## BaCaSi2 (Pmc21)
r2SCAN meta-GGA results
nearest neighbours (Si–Si): 2.45 Å
nearest neighbours (Ca–Si): 3.19 Å
nearest neighbours (Ba–Si): 3.32 Å

## Al$_2$Pd$_8$B (C2/m, no. 12)
r2SCAN meta-GGA results
mean Bader basin volume (Pd): 16.9 Å³
mean Bader basin volume (Al): 6.3 Å³
mean Bader basin volume (B): 7.2 Å³

## Rh$_3$Se$_8$ (R-3, no. 148)
r2SCAN meta-GGA results
mean Bader basin volume (Rh): 15.8 Å³
mean Bader basin volume (Se): 21.4 Å³

## Ta$_3$C$_2$ (P-3m1, no. 164)
r2SCAN meta-GGA results
mean interband ε2 from 800 to 2500 nm: 44

## As2Se (P-3m1)
r²SCAN+rVV10 results
interband ε2 (3 eV): 27
interband ε2 (5 eV): 6.3

## MnBeCsS$_3$ (Cmcm, no. 63)
r2SCAN meta-GGA results
mean electron mass: 1.50 electron masses

## AlPt$_4$Sc$_5$ (P4/mmm, no. 123)
r2SCAN meta-GGA results
resistivity times mean free path along worst axis: 14.1 ×10⁻¹⁶ Ω m²

## TiRb$_2$Cl$_5$F (I4mm, no. 107)
r²SCAN+rVV10 results
field gradient Vzz (Rb): 1.85 ×10²¹ V/m²
field gradient's asymmetry (Rb): 0.14
quadrupole coupling size (Rb): 5.99 MHz
highest NQR line (Rb): 3.00 MHz
field gradient Vzz (Ti): -4.67 ×10²¹ V/m²
field gradient's asymmetry (Ti): 0.00

## Ta2Mn2Ir2GaAl (P-4m2)
r2SCAN meta-GGA results
mean Bader charge (Ta): 1.34 e
mean Bader charge (Mn): -0.21 e
mean Bader charge (Ir): -2.32 e
mean Bader charge (Ga): 0.37 e
mean Bader charge (Al): 2.01 e

## BaRhP (P213)
r2SCAN meta-GGA results
field gradient Vzz (P): 2.22 ×10²¹ V/m²
field gradient's asymmetry (P): 0.00

## SrMg2IrZn (P4/mmm)
r2SCAN meta-GGA results
bulk modulus: 60 GPa

## BaCoGa6 (P4/mmm)
r2SCAN meta-GGA results
states at the Fermi level per eV per atom of its element (Ba 5d): 0.32
states at the Fermi level per eV per atom of its element (Co 3d): 0.59
states at the Fermi level per eV per atom of its element (Ga 4s): 0.033
states at the Fermi level per eV per atom of its element (Ga 4p): 0.22

## ZnSrOTe (Pnma, no. 62)
r2SCAN meta-GGA results
electrons per atom (filled shells, Te 5p): 5.3
band centre from the valence band top (filled shells, Te 5p): -1.59 eV

## Ba$_2$NF (R-3m, no. 166)
r²SCAN shifted to the HSE06 gap results
refractive index at long wavelengths: 2.18
electronic permittivity: 4.74
refractive index at 589 nm: 2.43
birefringence at long wavelengths: 0.008
birefringence at 589 nm: 0.098
onset of direct absorption at 1 per μm: 2.10 eV

## Cu$_3$MgLa$_3$ (Cmcm, no. 63)
r2SCAN meta-GGA results
resistivity times mean free path along worst axis: 27.3 ×10⁻¹⁶ Ω m²

## ZnCd$_3$Se$_4$ (P-43m, no. 215)
r²SCAN+rVV10 results
electrons per atom (filled shells, Cd 4d): 10
band centre from the valence band top (filled shells, Cd 4d): -7.87 eV
electrons per atom (filled shells, Zn 3d): 10
band centre from the valence band top (filled shells, Zn 3d): -6.26 eV
electrons per atom (filled shells, Se 4p): 5.2
band centre from the valence band top (filled shells, Se 4p): -2.11 eV